Simulation summary

The reaction [C5H6O2]H* + Hf(OtBu)4 → [C5H6O2]Hf(OtBu)3* + tBuOH (Hf(OtBu)4 = tetrakis(tert-butoxo)hafnium) at a full inhibitor layer of acetylacetone (enol) (bound by Hacac → C5H7O2* + ½ H2; 2.5 per nm²), less one molecule per cell, on pristine Ru(0001) (simulation cell cross-section 1.57 nm²) was studied in r2SCAN+rVV10 (remark: not checked against measurements), where its energy of the adsorbed products relative to the separated reactants equals -0.68 eV. the reaction Rh(MeCp)* + O* → Rh* + cyclo[C(CH3)(O)CHCHCHCH]* on Rh(211) was studied in optB88-vdW//rev-vdW-DF2 (remark: this method puts whole depositions too far uphill), where its energy of reaction with all species adsorbed separately equals 1.01 eV. breakdown of CH2C(C)NC already adsorbed on Co/Si-terminated CoSi(100) into CH2CC* and CN* was studied in optB88-vdW//rev-vdW-DF2 (remark: not checked against measurements), where its energy of reaction with all species adsorbed separately equals 0.56 eV. Within RPBE//r2SCAN+rVV10, the etch step *MoCl2 + *Cl → MoCl3(g) (the Mo is an adatom, and takes Cl from the terrace) on Mo(110) with 5.4 Cl per nm² on its terrace (1.12 nm² cell) (remark: not checked against measurements; the open-shell product is less sure) is found to have an E_rxn to the isolated products of 3.14 eV and a product desorption energy, starting from its lowest-energy adsorption mode found of 2.52 eV. Within r2SCAN+rVV10, the reaction Ru(tmm)(CO)3 → C7H5O3Ru* + H* (by C-H scission; Ru(tmm)(CO)3 = tricarbonyl(trimethylenemethane)ruthenium) at a full inhibitor layer of ethanol (bound by EtOH → C2H5O* + ½ H2; 5.4 per nm²), less one molecule per cell, on pristine Co(0001) (simulation cell cross-section 1.47 nm²) (remark: not checked against measurements; the inhibitors move aside, over an unknown barrier; the reference layer relaxed to a lower form) is found to have an energy of the adsorbed products relative to the separated reactants of 0.17 eV. Within HSE06-D3(BJ)//r2SCAN+rVV10, the reaction O-H* + HfCp2Me2 → O-Hf(C5H5)2Me* + CH4 (HfCp2Me2 = bis(cyclopentadienyl)dimethylhafnium) at a full inhibitor layer of butanethiol (bound by BuSH + OH* → C4H9S* + H2O; 3.3 per nm²), less one molecule per cell, on a-HfO2 with a surface OH coverage of 6.7 per nm² (simulation cell cross-section 1.19 nm²) (remark: not checked against measurements; one patch of a glass that a learned potential made) is found to have an energy of the adsorbed products relative to the separated reactants of -2.69 eV and a reaction energy between isolated reactants and isolated products of -2.57 eV. the elementary step *SiH2OC(CH3)(CHC(CH3)(O)) → *acac + *SiH2 over CoSi2(111) (Si-terminated) (acac: acetylacetonate) was studied in optB88-vdW//rev-vdW-DF2 (remark: not checked against measurements), where its energy of reaction with all species adsorbed separately equals 0.21 eV. Ir(acac)3* decomposition to Ir(CH3C(O)CC(CH3)O)(acac)2* and H* over Ir(211) (acac: acetylacetonate) was studied in optB88-vdW//rev-vdW-DF2 (remark: this method puts whole depositions too far uphill), where its energy of reaction with all species adsorbed separately equals -1.47 eV. The etch step (*N)SiF3 + HF(g) + NH3(g) → *NH + NH3(g) + SiF4(g) (HF breaking the last Si-N back bond, with NH3 as the proton's relay; once the site has reacted with 2 HF; the site also has a dative bond to *NH2) on amorphous Si3N4 substrate covered with NH2 at 4.3 per nm² and NH at 4.3 per nm² (scission of the 1.73 Å bond at five-coordinate Si, initially bound to F (1.61, 1.61, 1.63 Å) and N (1.73, 2.15 Å), 1.16 nm² cell) was studied in rev-vdW-DF2//r2SCAN+rVV10 (remark: not checked against measurements; its edge-sharing tetrahedra may be unusually reactive; one patch of a glass that a learned potential made; one site of one small amorphous model; the by-product is still bonded; the surface is metastable, as it has a lower form), where its adsorbed product complex energy with respect to the isolated reactants equals -1.30 eV and its combined desorption energy of the two volatile products equals 0.83 eV. The reaction Ru(EtCp)2 → C14H17Ru* + H* (by C-H scission; Ru(EtCp)2 = bis(ethylcyclopentadienyl)ruthenium) at a full inhibitor layer of iodoethane (bound by EtI → C2H5* + I*; 2.7 per nm²), less one molecule per cell, on pristine Cu(111) (simulation cell cross-section 1.48 nm²) was studied in rev-vdW-DF2//r2SCAN+rVV10 (remark: not checked against measurements), where its energy of the adsorbed products relative to the separated reactants equals -0.51 eV. Within r2SCAN+rVV10, the reaction Si-O + HF → Si-F + H-O of one molecule with one Si-O bond in amorphous silicon oxycarbide with 9% C and no H (modelled as Si42C10O64) (at one 1.67 Å bond picked for a low transition state, with the attacked Si bonded to 4 O, and the leaving O to 2 Si at an angle of 133° to the bond) (remark: this method missed its lab check on reaction energies; the glass is a bond-switching model) is found to have a ΔEr with respect to the isolated gas molecule and the empty glass host (exothermic if < 0) of -1.85 eV. Within optB88-vdW//r2SCAN+rVV10, the reaction O-[C5H13O2Si]* + Mo(NtBu)2(NMe2)2 → O-Mo(NtBu)2(NMe2)* + [C5H13O2Si]NMe2 (Mo(NtBu)2(NMe2)2 = bis(tert-butylimido)bis(dimethylamido)molybdenum) at a full inhibitor layer of trimethoxy(propyl)silane (bound by Si(nPr)(OMe)3 + H* → SiC5H13O2* + CH4O; 2.8 per nm²), less one molecule per cell, on a-SiO2 with a surface OH coverage of 4.1 per nm² (simulation cell cross-section 1.45 nm²) (remark: not checked against measurements; one patch of a glass that a learned potential made; the slab has a lower form) is found to have an energy of the adsorbed products relative to the separated reactants of 0.59 eV. Within rev-vdW-DF2//r2SCAN+rVV10, the etch step *WCl4 + *Cl → WCl5(g) (the W is an adatom, and takes Cl from the terrace) on W(110) + 0.9 Cl nm⁻² (terrace) (1.13 nm^2 surface supercell) (remark: not checked against measurements; its electronic state is in doubt) is found to have an energy of reaction forming the adsorbed product, lowest-energy structure found of 0.84 eV. the reaction Sc(MeCp)* → Sc(cyclo[C(CH2)CHCHCHCH])* + H* on Al/Sc-terminated Al3Sc(111) was studied in rev-vdW-DF2 (remark: this method puts whole depositions too far uphill), where its energy of reaction with all species adsorbed separately equals 0.21 eV. Mo(NH)Cl4(ad) → Mo(NH)Cl3(ad) + Cl(ad) on β-Mo2N(001) (Mo/N-terminated) was studied in RPBE//rev-vdW-DF2 (remark: this method puts whole depositions too far uphill; the program warned about an electronic state), where its energy of reaction with all species adsorbed separately equals -0.53 eV. The reaction [C6H6N]* + MoCl5 → Cl* + [C6H6N]MoCl4* at a full inhibitor layer of aniline (bound by aniline + OH* → C6H6N* + H2O; 3.9 per nm²) on amorphous Ta2O5 with 4.7 OH per nm² (1.27 nm² cell) was studied in r2SCAN+rVV10 (remark: not checked against measurements; in the adsorbed product the ligand only bridges to the surface; one patch of a glass that a learned potential made; the slab has a lower form), where its energy of the adsorbed products relative to the separated reactants equals -0.72 eV.